{"formula": "Cl diffusion along the (11-21)[1-100] symmetric tilt grain boundary in hcp Ru", "xc": "GGA-PBEsol", "remark": "the same calculation in r2SCAN missed its lab check", "segregation energy referenced to the solute's lowest-energy site in bulk Ru (negative values favor segregation) [eV]": -1.13}
{"formula": "P diffusion along the coincidence-site-lattice interface between Ru(0001) and N-terminated TiN(111)", "case": "matched at 16:13 surface cells, rotated by 13.9°, TiN strained by 0.3% and 0.3%", "xc": "GGA-PBEsol", "remark": "the same calculation in r2SCAN missed its lab check; an idealized interface", "segregation energy referenced to the solute's lowest-energy site in bulk Ru (negative values favor segregation) [eV]": -0.51}
{"formula": "Cu diffusion along the coincidence interface of Ru(0001) with O-terminated α-quartz SiO2(0001)", "case": "matched at 13:4 surface cells, rotated by 13.9°, SiO2 strained by -0.9% and -0.9%", "xc": "GGA-PBEsol", "remark": "the same calculation in r2SCAN missed its lab check; an idealized interface", "segregation energy referenced to the solute's lowest-energy site in bulk Ru (negative values favor segregation) [eV]": -1.00}
{"formula": "N diffusion along the coincidence interface of Ru(0001) with β-Si3N4(0001)", "case": "matched at 25:3 surface cells, rotated by 30°, Si3N4 strained by 2.6% and 2.6%", "xc": "r²SCAN", "remark": "this method missed its lab check; an idealized interface", "segregation energy referenced to the solute's lowest-energy site in bulk Ru (negative values favor segregation) [eV]": -2.44}